Computed values

| Formula | Space group | System | Functional | Remark | Result |
|---|---|---|---|---|---|
| HfI4 on clean α-MoO3(010) | - | molecularly adsorbed at 0.77 per nm² | RPBE-D3//r2SCAN+rVV10 | not checked against measurements; the gap nearly closes, so it's sensitive to the cell and method; at best metastable, as a reacted form is lower in r2SCAN+rVV10 | adsorption energy (negative if bound) -0.42 eV |
| fifth transition state in the aqueous cleavage of the Si-N bond of Si(NH2)2F-NHSiH3 (a cluster model of silicon nitride) by HF | - | 4 further explicit waters, etchant at 1 mol/L, associative path; at this point: H transfer | ωB97M-V/SMD//B3LYP-D4 | a structure keeps a stray imaginary mode; the vibrations don't confirm a saddle | Si-N Wiberg bond order (bond to the leaving group) 0.42; intrinsic atomic orbital charge on the central Si 1.84 e; intrinsic atomic orbital charge on the leaving N -0.94 e |
| N on O's site in amorphous In-Ga oxide (In:Ga = 3:1) | - | at an O site originally bonded to Ga at 1.84 Å, Ga at 1.88 Å, In at 2.18 Å | DD-PBE0 | a learned potential made the glass; not checked against measurements, and a related check on crystals missed; one site in one model | transition level below conduction band (+1/-1) 0.77 eV; transition level above valence band (+1/-1) 2.23 eV |
| gaseous Se(OH)(OEt)⁺ | - | doublet, cation of: ethoxo(hydroxo)selenium | ωB97X-D3(BJ) | - | zero-point energy 2.302 eV |
| isolated neutral Mn–Pd atom pair | - | lowest-lying state found, classical elastic scattering, repulsive part of the interaction, Mn initially at rest, vs. Pd lab kinetic energy | scalar-relativistic r2SCAN | not checked against measurements | nuclear stopping cross section (at 294 eV) 508 eV Å²; nuclear stopping cross section (at 881 eV) 964 eV Å²; nuclear stopping cross section (at 2937 eV) 1810 eV Å²; nuclear stopping cross section (at 8811 eV) 2910 eV Å² |
| the intermediate in the aqueous cleavage of the Ti-N bond of Ti(OH)3-NHTi(OH)3 (a cluster model of the oxidised surface of a nitride of Ti) by F⁻ | - | 3 further explicit waters, etchant at 1 mol/L, a path on which the metal first binds the new group; at this point: with the bond whole and a new group other than water on the metal | ωB97M-V/SMD//B3LYP-D4 | - | Ti-N Wiberg bond order (bond to the leaving group) 0.44; intrinsic atomic orbital charge on the central Ti 1.40 e; intrinsic atomic orbital charge on the leaving N -0.96 e; Ti-F Wiberg bond order (new bond) 0.54 |
| gaseous AcOEt | - | name: ethyl acetate | PBE0-D3(BJ)//ωB97X-D3(BJ) | not checked against measurements; the ion is at best metastable | adiabatic electron affinity (the anion is in loosely held pieces) -0.29 eV |
| MgO | Fm-3m | As(i) center, [defect] = 1×10²⁰ cm⁻³, q = +3, ignoring scattering from mobile carriers | r2SCAN + T-matrix and Boltzmann transport | this method missed its lab check on dopants that give free carriers; the defect's scattering is probably a little low | lattice thermal conductivity at 200 K 38.8 W/(m K); lattice thermal conductivity at 400 K 23.8 W/(m K); lattice thermal conductivity at 600 K 17.2 W/(m K) |
| S_Pd defect 4.5 Å below the Pd(111) surface | - | - | rev-vdW-DF2 | - | height of S above the clean surface's top atoms -4.00 Å; displacement of S from the lattice site 0.70 Å; distance from S to the nearest Pd 2.32 Å; Bader charge of S -0.12 e; largest displacement of a host atom 0.12 Å |
| molybdenum interstitial in amorphous Nb2O5 | - | charge state +1, averaged over the lowest-energy site in each cell | DFT-r2SCAN | a learned potential made the glass | Bader charge of Mo 1.77 e; net spin moment 1 μB |
| Cu(111) with no preadsorbed species | - | band of the N-H stretch of NH bonded to C and two Cu (one mode per cell) at the reacting site after the step aniline → NHPh* + H* (aniline dissociates at a bond to H), supercell cross-section 0.9 nm² | DFT-PBEsol | not checked against measurements; the product may have lower forms | infrared intensity (per cell, field normal to the surface) 0.3 km/mol |
| fcc Cu(111)/bcc Mo(110)/fcc Cu(111) sandwich with 7 atomic layers of Mo | - | bottom layer first, near-coincidence cell with 10, 8 and 10 surface unit cells, strain no more than 1.1%, twist angles between neighbouring crystals' close-packed directions θ_1 = 6°, θ_2 = 6°, parallel lead orientations (no twin) | DFT-r2SCAN | an idealized interface | interlayer spacing (between the Mo and the upper Cu) 2.26 Å; shortest Mo-Cu distance (between the Mo and the upper Cu) 2.63 Å |
| (001)-oriented SrRuO3/P4mm-PbTiO3/SrRuO3 heterostructure with SrO-terminated electrodes under short-circuit boundary conditions | - | 17 cation planes with TiO2 outermost, ε_biaxial = -3%, SrRuO3 (Pm-3m perovskite) strained to the film's in-plane cell, sharp-interface monodomain model | PBEsol with a finer k-mesh on r2SCAN+rVV10 geometries | the same calculation in HSE06 missed its lab check; sensitive to spin; carriers spilled into the film in r2SCAN+rVV10, so barriers and fields reflect a pinned band edge, not the interface | electron barrier (interface that the polarization points away from) 1.76 eV; electron barrier (interface that the polarization points toward) -0.49 eV; hole barrier (interface that the polarization points away from) -0.09 eV; hole barrier (interface that the polarization points toward) 2.16 eV |
| beta-Si3N4 | P63/m | vacancy of N next to interstitial H, charge +1, spin 1/2, on the N site with 3 Si at a mean 1.73 Å, about Cs symmetry, nucleus: N with 3 Si at 1.69 to 1.74 Å, 3.16 Å from the atom with the most spin | r2SCAN on HSE06 geometries | this charge is never the stable one | quadrupole coupling eQVzz/h of ¹⁴N -2.00 MHz; net spin on the atom (in its Voronoi cell) 0.081 electrons |
| gaseous MeCp | - | name: methylcyclopentadienyl radical | binary-encounter-Bethe (BEB) theory on Hartree-Fock orbitals with an ωB97M-V threshold | not checked against measurements; its ionization threshold is unsure | electron energy at the peak of the ionization cross section 74 eV |
| polar orthorhombic (Pca21) HfO2 with Sr on 3.12% of the cation sites and compensating vacancies on 1.56% of the O sites | - | (111) film at -2% biaxial strain, one quasi-random Hf31SrO63 cell, uniform polarization reversal with the polar and spacer layers swapping roles | DFT (LDA) | the same calculation in r2SCAN+rVV10 missed its lab check; real films switch at far lower fields | intrinsic coercive field from the path's steepest slope (forward) 13.4 MV/cm; intrinsic coercive field from the path's steepest slope (backward) 9.0 MV/cm |